{"compound": "BiSb3Se4Te2", "space_group": "Pm, #6", "method": "SevenNet-l3i5+D3(BJ) (machine-learned potential)", "GH [GPa]": 16.71, "Hill-averaged Young's modulus [GPa]": 43.61, "Poisson's ratio (Hill)": 0.305}
{"compound": "Sn3Si5", "space_group": "P-43m, #215", "method": "DFT (PBE)", "GH [GPa]": 41.29, "Hill-averaged Young's modulus [GPa]": 101.3, "highest phonon frequency at q = 0 for the cell used in the calculation [cm-1]": 410.9, "enthalpy of mixing ΔH_mix with respect to pure Fd-3m silicon and Fd-3m tin [meV atom⁻¹]": 147.5, "Poisson's ratio (Hill)": 0.226, "hardness (Vickers, empirical estimate) [GPa]": 6.235}
{"compound": "In2TeSe", "space_group": "P6_3mc, #186", "method": "SevenNet-l3i5+D3(BJ) (machine-learned potential)", "GH [GPa]": 10.08, "Hill-averaged Young's modulus [GPa]": 27.01, "C11 [GPa]": 48.45, "C12 [GPa]": 24.11, "C13 [GPa]": 17.51, "C33 [GPa]": 40.61}
{"compound": "TaZrB2", "space_group": "R-3m, #166", "method": "PET-MAD-S 1.6 (machine-learned potential)", "GH [GPa]": 119.2, "Hill-averaged Young's modulus [GPa]": 291.7, "C11 [GPa]": 321.2, "C12 [GPa]": 84.61, "C13 [GPa]": 114.5, "C33 [GPa]": 312.3}
{"compound": "Ce2SiGe", "space_group": "Pmn2_1, #31", "method": "MACE-MPA-0 (machine-learned potential)", "GH [GPa]": 36.12, "Hill-averaged Young's modulus [GPa]": 90.78}
{"compound": "Pd4Te3S5", "space_group": "R3, #146", "method": "MACE-MPA-0 (machine-learned potential)", "GH [GPa]": 14.80, "Hill-averaged Young's modulus [GPa]": 41.06, "highest phonon frequency at q = 0 for the cell used in the calculation [cm-1]": 419.4}
{"compound": "hafnium germanate (HfGeO4)", "space_group": "P2_1/m, #11", "method": "MACE-MPA-0+D3(BJ) (machine-learned potential)", "GH [GPa]": 42.21, "Hill-averaged Young's modulus [GPa]": 109.7, "highest phonon frequency at q = 0 for the cell used in the calculation [cm-1]": 849.2, "Poisson's ratio (Hill)": 0.299, "aggregate compressional wave velocity VP [km/s]": 4.356, "S-wave velocity of the polycrystalline material [km/s]": 2.332}
{"compound": "GeC3Si12", "space_group": "R3, #146", "method": "PET-MAD-S 1.6 (machine-learned potential)", "GH [GPa]": 70.16, "Hill-averaged Young's modulus [GPa]": 174.8, "highest phonon frequency at q = 0 for the cell used in the calculation [cm-1]": 775.4, "GeSi3–CSi3 mixing energy (R-3 endmembers as reference) [meV atom⁻¹]": 58.66, "Poisson's ratio (Hill)": 0.246, "aggregate compressional wave velocity VP [km/s]": 8.128}
{"compound": "L10 PtPd", "method": "EAM (force field)", "GH [GPa]": 63.99, "Hill-averaged Young's modulus [GPa]": 177.9, "enthalpy of mixing ΔH_mix with respect to pure Fm-3m platinum and Fm-3m palladium [meV atom⁻¹]": 12.12, "Poisson's ratio (Hill)": 0.390, "aggregate compressional wave velocity VP [km/s]": 4.566, "S-wave velocity of the polycrystalline material [km/s]": 1.942}
{"compound": "NiTi3O6", "space_group": "R3, #146", "method": "PET-OMat-S (machine-learned potential)", "GH [GPa]": 69.75, "Hill-averaged Young's modulus [GPa]": 187.3, "C11 [GPa]": 303.9, "C12 [GPa]": 154.2, "C13 [GPa]": 148.5, "C33 [GPa]": 275.3}
{"compound": "GaB5Sb2As4", "space_group": "Cm, #8", "method": "MACE-MPA-0 (machine-learned potential)", "GH [GPa]": 46.57, "Hill-averaged Young's modulus [GPa]": 122.3, "highest phonon frequency at q = 0 for the cell used in the calculation [cm-1]": 501.2, "GaB5As6–GaB5Sb6 mixing energy (Cm endmembers as reference) [meV atom⁻¹]": 46.53, "Poisson's ratio (Hill)": 0.313, "hardness (Vickers, empirical estimate) [GPa]": 7.031}
{"compound": "Nb3TaP4", "space_group": "C2, #5", "method": "DFT (PBEsol)", "remark": "doubtful", "GH [GPa]": 109.7, "Hill-averaged Young's modulus [GPa]": 279.6, "Poisson's ratio (Hill)": 0.274, "aggregate compressional wave velocity VP [km/s]": 6.724, "S-wave velocity of the polycrystalline material [km/s]": 3.751, "Debye temperature derived from elastic moduli [K]": 498.3}
{"compound": "V2TiTaSi8", "space_group": "C222, #21", "method": "PET-OMat-S (machine-learned potential)", "GH [GPa]": 121.1, "Hill-averaged Young's modulus [GPa]": 292.6, "highest phonon frequency at q = 0 for the cell used in the calculation [cm-1]": 451.3, "TiVSi4–TaVSi4 mixing energy (F222 endmembers as reference) [meV atom⁻¹]": -3.171}
{"compound": "Na3Sb", "space_group": "Immm", "method": "DFT (PBEsol)", "GH [GPa]": 12.26, "Hill-averaged Young's modulus [GPa]": 31.31, "Poisson's ratio (Hill)": 0.277, "aggregate compressional wave velocity VP [km/s]": 3.594, "S-wave velocity of the polycrystalline material [km/s]": 1.995, "Debye temperature derived from elastic moduli [K]": 224.1}
{"compound": "SnHfGeSiO8", "space_group": "P2", "method": "SevenNet-0 (machine-learned potential)", "GH [GPa]": 90.65, "Hill-averaged Young's modulus [GPa]": 237.9, "highest phonon frequency at q = 0 for the cell used in the calculation [cm-1]": 765.1, "Poisson's ratio (Hill)": 0.312, "aggregate compressional wave velocity VP [km/s]": 6.917, "S-wave velocity of the polycrystalline material [km/s]": 3.615}
{"compound": "ZnBeO2", "space_group": "Pmn2_1, #31", "method": "DFT (PBEsol)", "GH [GPa]": 77.62, "Hill-averaged Young's modulus [GPa]": 201.7}